Simulation summary

According to DFT-r2SCAN, rhombohedral Ag2 As3 Cu1 Sr3 (R32) (-1% biaxial strain in the (10-10) plane) has a density of states within about 0.2 eV of the Fermi energy of 0.127 states/eV per atom, an energy relative to the unstrained structure of 1.787 meV per atom and an average in-plane stress (σxx + σyy)/2 (tensile > 0) of -1.203 GPa.
According to OFR2, tetragonal Ag2 Au1 (I4/mmm) has a density of states within about 0.2 eV of the Fermi energy of 0.283 states/eV per atom and a ⟨vF⟩ of 11.66 10⁵ m/s.
At the DFT-r2SCAN level, orthorhombic C1 N3 V4 (Pmm2) shows a density of states within about 0.2 eV of the Fermi energy of 0.572 states/eV per atom.
According to BLYP, rock-salt NbC (Fm-3m) (+5.4% shear strain between [110] and [001]) has a density of states within about 0.2 eV of the Fermi energy of 0.400 states/eV per atom, a ⟨vF⟩ of 7.390 10⁵ m/s, an energy relative to the unstrained structure of 17.21 meV per atom and a τ of 8.814 GPa.